Relaxed structures from a DFT study of these cases:
- bulk polar (Pca21) ZrO2; stress-free
- bulk rock-salt TiN; stress-free
- a shorted capacitor of polar (Pca21) ZrO2 (001) between Ti-ended TiN(111) electrodes; 8 cation planes thick, rock-salt TiN strained to fit the film, abrupt single-domain model

They can include metastable forms, forms that only their symmetry keeps from distorting, and reference structures, such as a clean host or a free molecule. Many lattices were held, and may come from another functional. Learned potentials proposed many of the starting structures, and made any amorphous part.

A periodic stack of film and electrode (30 N, 96 O, 40 Ti and 48 Zr atoms), relaxed in r2SCAN+rVV10 with its third lattice vector free:
214
Lattice="5.2694 0 0 0 15.1772 0 -1.3016 -7.4304 30.0037" pbc="T T T"
Zr 0.029 5.019 0.003
O 3.573 5.978 0.73
O 3.62 11.176 0.746
O 0.953 1.488 0.794
O 0.986 11.683 0.796
O 0.925 6.626 0.865
O 4.168 3.479 1.031
O 4.134 8.655 1.033
O 1.535 3.963 1.076
O 1.463 14.114 1.142
O 1.54 9.05 1.169
O 4.124 13.832 1.241
Zr 0.229 2.573 2.42
Zr 2.822 5.018 2.431
Zr 2.863 10.126 2.42
Zr 2.84 -0.063 2.462
Zr 0.207 7.731 2.472
Zr 0.233 12.78 2.468
O 4.598 0.956 3.24
O 2.004 1.635 3.229
O 4.585 6.06 3.232
O 4.63 11.102 3.241
O 1.961 6.658 3.271
O 1.99 11.739 3.277
O 3.873 3.673 3.67
O 1.234 3.997 3.683
O 3.874 8.739 3.677
O 1.252 9.064 3.727
O 1.256 14.125 3.734
O 3.899 13.761 3.761
Zr -0.11 -0.045 5.018
Zr 2.542 2.659 4.981
Zr -0.094 5.027 4.969
Zr 2.54 7.718 4.996
Zr -0.092 10.095 4.999
Zr 2.54 12.776 5.03
O 3.415 0.985 5.775
O 0.782 1.643 5.752
O 3.426 6.048 5.77
O 0.785 6.695 5.766
O 3.419 11.099 5.778
O 0.777 11.758 5.788
O 4.133 3.663 6.248
O 4.117 -1.399 6.3
O 1.481 -1.032 6.29
O 1.498 4.024 6.256
O 4.13 8.719 6.258
O 1.495 9.077 6.274
Zr 0.225 2.661 7.527
Zr 2.861 5.027 7.53
Zr 0.221 7.713 7.535
Zr 2.853 10.083 7.544
Zr 2.854 -0.028 7.553
Zr 0.218 12.777 7.562
O 4.619 0.985 8.307
O 1.978 1.649 8.306
O 4.615 6.04 8.309
O 1.98 6.699 8.305
O 4.612 11.097 8.314
O 1.981 11.764 8.312
O 3.902 -1.392 8.832
O 1.269 -1.035 8.836
O 3.908 3.661 8.811
O 1.273 4.022 8.815
O 3.901 8.718 8.818
O 1.265 9.077 8.817
Zr 2.534 -2.394 10.095
Zr -0.099 -0.027 10.093
Zr 2.544 2.668 10.084
Zr -0.09 5.019 10.083
Zr 2.536 7.713 10.083
Zr -0.101 10.078 10.087
O 3.411 0.987 10.853
O 0.786 1.647 10.856
O 3.421 6.04 10.854
O 0.779 6.696 10.852
O 3.404 11.098 10.852
O 0.768 11.761 10.853
O 4.116 -1.392 11.361
O 1.484 -1.038 11.382
O 4.135 3.665 11.372
O 1.501 4.02 11.373
O 4.119 8.719 11.371
O 1.482 9.076 11.352
Zr 0.209 -2.386 12.625
Zr 2.866 -0.026 12.644
Zr 0.244 2.652 12.637
Zr 2.878 5.032 12.634
Zr 0.229 7.709 12.637
Zr 2.844 10.069 12.62
O 4.634 0.958 13.387
O 1.978 1.64 13.447
O 4.611 6.046 13.449
O 1.997 6.723 13.384
O 4.571 11.115 13.413
O 1.933 11.738 13.424
O 3.927 -1.433 13.904
O 1.298 -1.022 13.93
O 3.951 3.624 13.927
O 1.316 4.059 13.927
O 3.931 8.704 13.922
O 1.293 9.109 13.897
Zr 2.419 -2.407 15.195
Zr -0.156 -0.092 15.197
Zr 2.471 2.747 15.227
Zr -0.166 4.935 15.227
Zr 2.481 7.768 15.188
Zr -0.205 10.09 15.186
O 3.802 1.327 16.018
O 1.166 6.355 16.016
O 1.097 -3.782 16.177
O 3.731 -3.723 16.152
O 1.207 1.291 16.16
O 3.838 6.388 16.163
O 1.105 8.883 16.346
O 3.734 -1.207 16.351
O 1.173 -1.269 16.488
O 1.158 3.823 16.49
O 3.792 3.861 16.494
O 3.815 8.948 16.474
Zr -0.279 -2.48 17.545
Zr 2.568 0.133 17.524
Zr -0.096 2.289 17.52
Zr 2.528 5.389 17.518
Zr -0.075 7.555 17.523
Zr 2.372 10.141 17.545
O 3.557 1.717 18.814
O 0.919 5.99 18.814
O 3.852 -4.307 18.85
O 1.218 -3.154 18.862
O 0.955 3.193 19.052
O 3.586 4.522 19.057
Ti -0.723 0.041 19.95
Ti 1.935 7.666 19.948
Ti 1.963 -1.5 20.117
Ti 1.898 1.582 20.1
Ti -0.73 6.121 20.11
Ti -0.666 9.188 20.117
Ti 2.032 -4.453 20.219
Ti -0.593 -3.021 20.215
Ti -0.809 3.14 20.235
Ti 1.824 4.574 20.241
N 0.219 -1.447 21.22
N 2.829 0.057 21.217
N 0.145 1.567 21.227
N 2.783 6.147 21.232
N 0.183 7.65 21.222
N 2.861 9.147 21.22
N 0.25 -4.531 21.266
N 2.886 -2.946 21.265
N 2.747 3.084 21.331
N 0.113 4.624 21.33
Ti 3.734 -1.43 22.38
Ti 1.044 0.053 22.404
Ti 3.665 1.544 22.442
Ti 1.017 6.163 22.44
Ti 1.098 9.132 22.384
Ti 3.765 -4.501 22.462
Ti 1.125 -2.992 22.481
Ti 1.05 3.098 22.499
Ti 3.693 4.621 22.488
Ti 3.665 7.651 22.452
N 1.959 -1.447 23.649
N -0.701 0.067 23.646
N 1.969 -4.521 23.667
N -0.67 -2.973 23.654
N 1.919 1.574 23.674
N -0.726 3.093 23.694
N 1.918 4.638 23.703
N -0.706 6.155 23.713
N 1.95 7.648 23.678
N -0.672 9.139 23.679
Ti 2.788 -5.943 24.873
Ti 0.199 -4.524 24.909
Ti 2.842 -2.959 24.887
Ti 0.169 -1.436 24.871
Ti 2.816 0.057 24.882
Ti 0.175 1.578 24.898
Ti 2.792 6.082 24.887
Ti 0.307 7.653 24.877
Ti 2.791 3.092 24.951
Ti 0.155 4.625 24.963
N 3.731 -4.489 26.042
N 1.1 -2.984 26.033
N 1.077 -6.028 26.128
N 3.685 -1.458 26.064
N 1.037 0.059 26.089
N 3.652 1.56 26.106
N 1.084 3.133 26.127
N 3.714 4.586 26.144
N 1.043 6.161 26.121
O 3.669 7.677 26.124
Ti -0.638 -2.985 27.119
Ti 2.01 -4.494 27.161
Ti 1.914 -1.461 27.17
Ti -0.767 0.037 27.212
Ti 1.862 1.584 27.212
Ti -0.629 2.991 27.167
Ti 2.006 4.755 27.204
Ti -0.671 -5.916 27.26
Ti -0.778 6.125 27.303
Ti 1.758 7.634 27.434
O 2.893 -2.965 28.344
O 0.212 -4.395 28.383
O 0.131 -1.475 28.448
O 2.705 0.023 28.421
O 2.887 -5.924 28.546
O 0.117 1.462 28.52
N 2.817 6.184 28.512
Zr 1.245 0.177 29.946
Zr 3.818 7.688 29.873
Zr 1.363 -5.099 29.998
Zr -1.285 2.729 29.985
Zr 1.328 5.392 29.979
